## gas-phase abstraction pathway from GeCl2 + SiCl3 to GeCl + SiCl4
ωB97M-V//ωB97X-D3(BJ) results
Eckart tunneling factor at the highest transition state (100 °C): 1
Eckart tunneling factor at the highest transition state (200 °C): 1
Eckart tunneling factor at the highest transition state (300 °C): 1
Eckart tunneling factor at the highest transition state (400 °C): 1

## clean (10-10)-oriented GaN surface, C atom (in C4H13N2Si; bonded to 3 H and N; C-N 1.49 Å; one of 2 alike) of reacted SiH(NMe2)3 (split into C4H13N2Si (on Ga and N) and C2H6N (on Ga)), coverage 1.01 per nm²
r2SCAN on r2SCAN+rVV10 geometries results
remark: other products may be lower
Bader charge of C (ground state): 0.29 e
Bader charge of C (with the core hole, counting its charge): -0.80 e
adsorbate's gain of Bader electrons with the core hole (which overstates the charge transfer): 0.18
range of the initial-state C 1s shifts over the like atoms (highest less lowest): 0.21 eV

## amorphous indium zinc oxide with an atomic In:Zn ratio of 1:5, O atom (bonded to 4 Zn at 1.86 to 2.03 Å), defect-free, quenched sample 4
DFT-r2SCAN results
remark: such values missed their lab check; a learned potential made the glass
quadrupole coupling C_Q of ¹⁷O: -2.71 MHz
field-gradient asymmetry η: 0.27

## polar orthorhombic (Pca21) Hf0.5Zr0.5O2 with C on 3.12% of the anion sites and compensating vacancies on 3.12% of the O sites, stress-free, one quasi-random Hf16Zr16C2O60 cell
DFT (LDA) results
remark: not checked against measurements
mean optical permittivity: 5.63

## orthorhombic Sb2Se3 (Pnma), interstitial Li
r2SCAN+rVV10 results
remark: this charge state isn't settled
distance from the Li atom to its nearest neighbour, Se (charge -1): 2.44 Å

## thermal ALD of rhodium on Rh(100) with [RhCl(CO)2]2 as the precursor and Si2H6 as the co-reactant, doses: 10 Pa for 2 s then 100 Pa for 10 s, with 5 s purges
a mean-field microkinetic model on rev-vdW-DF2 (worse than guessing on published processes) results
remark: this model missed its lab check; the model has no sink for the precursor's carbon, so any that stays limits growth; some by-products' volatility is assumed; by-products leave only because the model's crowding weakens their binding; self-limited growth, with solid RhSi favoured
net Rh growth per cycle (100 °C): 7.1 atoms/nm²

## trinickel silicide (Pm-3m), K diffusing by the vacancy mechanism, on Ni's site, paired with a vacancy of Ni
DFT-r2SCAN results
remark: this method missed its lab check
activation energy of diffusion at a fixed vacancy concentration: 0.51 eV

## amorphous In-Zn oxide (In:Zn = 2:1), O atom (bonded to 3 In; 2.77 Å from the defect) at an O vacancy (charge +2; the missing O was bonded to 2 In and 1 Zn; nearest metals In at 2.4 Å, Zn at 2.6 Å, In at 2.8 Å, In at 3.0 Å and In at 3.1 Å)
DFT-r2SCAN results
remark: not checked against measurements; a learned potential made the glass; without the cell's charged background, about 0.2 eV higher per unit of positive charge; with the core hole its sign may differ
initial-state O 1s binding-energy shift (relative to its element's mean in the defect-free film): 0.09 eV
initial-state O 1s binding-energy shift (relative to the same atom without the defect): 0.41 eV

## In at the (11-21)[1-100] symmetric tilt grain boundary in hcp Ru, one solute atom per 0.84 nm²
DFT-r2SCAN results
remark: this method missed its lab check
segregation energy from a substitutional site in bulk Ru (negative if bound) (most stable site): -0.54 eV

## β-Si3N4(10-10) surface, modified from bare by replacing 2 N with 3 O (3.0 nm⁻²), recoil ejection of SiO from the surface, kick along the outward normal to the group SiO as a whole with ligands that it shared with its neighbours, which has 2 Si-N, 1 Si-O and 1 O-Si bonds to the surface and whose Si lies 0.88 Å below the highest atom, 1.32 nm² cell at 0 K, one trajectory after a recoil of 13.9 eV, the departing fragment being the kicked atoms with any ligands that hung on them, less any that have broken away
r2SCAN molecular dynamics results
force pulling the departing fragment back (at 7.15 fs): 9.31 eV/Å
force pulling the departing fragment back (at 15.75 fs): 7.56 eV/Å
force pulling the departing fragment back (at 27.02 fs): 5.05 eV/Å
force pulling the departing fragment back (at 43.82 fs): -0.31 eV/Å
force pulling the departing fragment back (at 63.62 fs): 1.71 eV/Å
force pulling the departing fragment back (at 86.82 fs): -2.10 eV/Å

## H-terminated 3C-SiC(001)-(2×1), reaction SiHCl(g) + H* → SiH2Cl* (insertion in a surface bond) at a surface Si atom, 1.52 nm² cell
ωB97M-V//r2SCAN+rVV10 results
remark: not checked against measurements
activation barrier (from the adsorbed state): 0.27 eV
transition-state energy (relative to the separated reactants): -0.33 eV
reverse barrier: 1.64 eV

## niobium carbide (Fm-3m), point defect Mn_i
optB86b-vdW on r2SCAN geometries results
remark: not checked against measurements
solution energy (against bulk Mn): 4.80 eV

## hafnium nitride (Fm-3m), suspended (100)-oriented film, 0.45 nm in thickness,, 2 atomic layers
RPBE on rescaled r2SCAN geometries results
density of states at the Fermi level: 0.506 states/(eV atom)

## amorphous indium zinc oxide with an atomic In:Zn ratio of 1:1, In atom (neighbours O at 2.08, 2.17, 2.22, 2.34 and 2.36 Å; H at 1.83 Å; nearest metal Zn at 2.91 Å; 1.83 Å from the defect) at interstitial H (charge -1; as H on metal; nearest metals In at 1.8 Å, In at 1.9 Å, Zn at 2.9 Å, Zn at 3.0 Å and Zn at 3.2 Å)
r2SCAN ΔSCF results
remark: not checked against measurements; a learned potential made the glass; usually not the lowest form at this charge; without the cell's charged background, about 0.2 eV higher per unit of positive charge
core-level In 3d binding-energy shift (relative to its element's mean in the defect-free film): -0.22 eV

## amorphous InGaZnO4 of low density (5.24 g/cm³), Zn atom (neighbours O at 1.94, 1.98 and 2.16 Å; H at 1.60 Å; nearest metal Zn at 2.86 Å; 1.6 Å from the defect) at an O vacancy with one H 2.8 Å away (charge -1; as H on metal; the missing O was bonded to 2 Ga and 2 Zn; the metals nearest to the vacant site are Ga at 1.5 Å, Ga at 1.6 Å, Zn at 2.5 Å, Zn at 2.8 Å and Ga at 3.6 Å)
r2SCAN ΔSCF results
remark: not checked against measurements; a learned potential made the glass; metals trap two of the electrons, and in HSE06 such forms are almost never as stable as charge +1; without the cell's charged background, about 0.2 eV higher per unit of positive charge
core-level Zn 2p binding-energy shift (relative to its element's mean in the defect-free film): -0.47 eV

## gaseous Mo(MeCp)(CO), name: carbonyl(methylcyclopentadienyl)molybdenum
G0W0@ωB97X-D3(BJ)//ωB97X-D3(BJ) results
remark: not checked against measurements; a ground state's spin is unsure
binding energy of occupied level 7 (counted from the highest, with levels of like energy grouped): 12.5 eV
binding energy of occupied level 8 (counted from the highest, with levels of like energy grouped): 13.0 eV
binding energy of occupied level 9 (counted from the highest, with levels of like energy grouped): 13.4 eV
binding energy of occupied level 10 (counted from the highest, with levels of like energy grouped): 13.6 eV
binding energy of occupied level 11 (counted from the highest, with levels of like energy grouped): 13.7 eV
binding energy of occupied level 12 (counted from the highest, with levels of like energy grouped): 13.8 eV

## substitutional Zr on the Al sublattice at the (211) twin boundary in θ-CuAl2, one solute atom per 0.74 nm²
RPBE results
remark: not checked against measurements
segregation energy from a substitutional site in bulk CuAl2 (negative if bound) (most stable site): -0.40 eV

## excess Ti atom in non-crystalline Cu50Zr50, relaxed from the largest voids, mean over sites
RPBE on r2SCAN geometries results
remark: not checked against measurements; a learned potential made the glass
solution energy (against bulk Ti): 0.56 eV
solution energy at the easiest hop's saddle (against bulk Ti): 1.20 eV

## H at an interstitial site in amorphous In-Ti oxide (In:Ti = 5:1 at. ratio), mean over sites
DD-PBE0 results
remark: a learned potential made the glass; leaves out levels buried in the valence band, so may be too shallow
filled Kohn-Sham level of H relative to the conduction band minimum (charge -1): -2.87 eV

## o-hafnium oxide (Pca21), H_i–Ta_Hf pair, charge -3, C1 symmetry, local vibrational mode: the highest of 3
DFT-r2SCAN results
harmonic wavenumber: 1918 cm-1
harmonic wavenumber (D in place of the defect's H): 1363 cm-1

## Ti (P63/mmc), Co on Ti's site at the top of the slip by 1/3[-12-10] on (10-10)
PBEsol on r2SCAN geometries results
remark: not checked against measurements; a lower structure may be missing; this method finds another magnetic state
segregation energy (on the site nearest the fault plane, negative if bound): -0.091 eV
segregation energy (on the lowest site near the fault, negative if bound): -0.566 eV

## reaction AlCpCl* → Al(Cp)* + Cl* on Al-terminated Ni2Al3(10-11)
optB88-vdW//rev-vdW-DF2 results
remark: the same calculation in rev-vdW-DF2 missed its lab check; the saddle has no imaginary mode on a rigid slab; the saddle is mainly another motion than the bond's breaking
activation barrier from the adsorbed reactant: 0.19 eV

## Pca21-phase ZrO2 doped with 6.25% La and 6.25% Sc (cation-site basis) and containing 3.12% compensating O vacancies (O-site basis), stress-free, one quasi-random Zr28La2Sc2O62 cell, single domain, axis 1 the long one and 3 along the polarization as counted from fluorite
DFT-r2SCAN results
remark: not checked against measurements; a more distorted form of the stress-free polar phase is lower
piezoelectric constant d33: -1.8 pm/V
piezoelectric constant d31: -2.0 pm/V
piezoelectric constant d32: -3.4 pm/V
piezoelectric constant d15: -2.4 pm/V
piezoelectric constant d24: 8.5 pm/V
piezoelectric constant d33,f of a clamped film (along c): -3.59 pm/V

## amorphous SiO2 with 4.1 OH per nm², C atom (in a molecule with no bond to the surface; bonded to H and 2 C; one of 5 alike) of intact adsorbed aniline, coverage 0.69 per nm²
r2SCAN ΔSCF on r2SCAN+rVV10 geometries results
remark: not checked against measurements; one small patch, and a learned potential made the glass; the surface is metastable, as it has a lower form
core-level C 1s binding-energy shift (relative to C bonded to H and 2 C in gaseous aniline, a mean over 5 such atoms): 0.06 eV
initial-state part of the C 1s shift (relative to C bonded to H and 2 C in gaseous aniline, a mean over 5 such atoms): 0.77 eV
final-state (screening) part of the C 1s shift (relative to C bonded to H and 2 C in gaseous aniline, a mean over 5 such atoms): -0.71 eV